Calculations on P63/mmc Cr2AlC(0001)/P42/nmc HfO2(001), lattice match 2 with r²SCAN+rVV10 with HSE06 band edges (remark: this method failed a lab check: a barrier's change between two metals on one substrate) yield a φBn of 1.82 eV and a φBp of 4.48 eV. Calculations on monolayer MoSSe (S side down) on TiN(110) with r²SCAN+rVV10 with HSE06 band edges (remark: this method failed a lab check: a barrier's change between two contacts, against spectra) yield a φBn of 0.299 eV and a φBp of 1.65 eV. Calculations on a Ti5Si3 contact to CdSe(10-10) with r²SCAN with HSE06 band edges (remark: this method failed a lab check: a barrier's change between two contacts on one III–V crystal; this method failed a lab check: a barrier's change between two nitrides or other such compounds on Si or Ge) yield a φBn of -0.0946 eV and a φBp of 1.51 eV. Calculations on Pm-3m LaZn(110) on F-43m ZnS(110) with r²SCAN+rVV10 with HSE06 band edges (remark: this method failed a lab check: a barrier's change between two metals on one substrate) yield a φBn of 1.04 eV and a φBp of 2.36 eV. Calculations on Pd(001) on ZrSiO4(100) (zircon structure) with r²SCAN+rVV10 with HSE06 band edges yield a φBn of 2.45 eV. Calculations on Pm-3m TmTl(110)/Pnma CaTiO3(100) with r²SCAN+rVV10 with HSE06 band edges (remark: this method failed a lab check: a barrier's change between two metals on one substrate; 4f levels left out) yield a φBn of 0.109 eV and a φBp of 3.82 eV. With r²SCAN+rVV10 with HSE06 band edges, we obtain for I4/mmm WSi2(110)/P-4m2 Si3Ge(110) [diamond structure (100)] (remark: this method failed a lab check: a barrier's change between two metals on one substrate) a φBn of 0.400 eV and a φBp of 0.425 eV. With r²SCAN with hybrid band edges, we obtain for an a-Mg2Ta2O7 gate dielectric on GaN (remark: a learned potential made the glass; this method failed a lab check: barrier for electrons) an electron injection barrier of 1.67 eV. Calculations on 1L MoSSe (Se side down) supported on IrO2(110) with r²SCAN+rVV10 with HSE06 band edges (remark: this method failed a lab check: a barrier's change between two contacts, against spectra) yield a φBn of 1.78 eV and a φBp of 0.168 eV. With r²SCAN+rVV10 with HSE06 band edges, we obtain for Fm-3m Ni(100) on R-3c Al2O3(01-12), fit 2 (remark: this method failed a lab check: a barrier's change between two metals on one substrate) a φBn of 4.10 eV and a φBp of 4.10 eV. Measurements on Ni on Al2O3 find a Schottky barrier for electrons of 3.5 eV (approximate, MOCVD film on GaN, reverse bias -1 V, thermal I-V activation energy). Calculations on W(110) on ZrO2(001) (tetragonal zirconia structure) with r²SCAN+rVV10 with HSE06 band edges yield a φBn of 1.59 eV. Calculations on P-6m2 WC(11-20)/P42/mnm SnO2(101), lattice match 2 with r²SCAN+rVV10 with HSE06 band edges (remark: this method failed a lab check: a barrier's change between two metals on one substrate) yield a φBn of 0.137 eV and a φBp of 2.72 eV. Calculations on Ir(111) on CuAlO2(01−12) (delafossite structure) with r²SCAN+rVV10 with HSE06 band edges yield a φBn of 2.15 eV. With r²SCAN+rVV10 with HSE06 band edges, we obtain for Fm-3m Co2FeAl(100)/I41/a SrWO4(001) (remark: this method failed a lab check: a barrier's change between two metals on one substrate) a φBn of 1.06 eV and a φBp of 4.89 eV. With r²SCAN+rVV10 with HSE06 band edges, we obtain for Fm-3m Ag(111) on I41/a ZrGeO4(001) (remark: this method failed a lab check: a barrier's change between two metals on one substrate) a φBn of 1.15 eV and a φBp of 4.67 eV. With r²SCAN+rVV10 with HSE06 band edges, we obtain for Fm-3m Al(110)/P-31m Li2ZrF6(10-10) (remark: this method failed a lab check: a barrier's change between two metals on one substrate) a φBn of 2.21 eV and a φBp of 6.77 eV.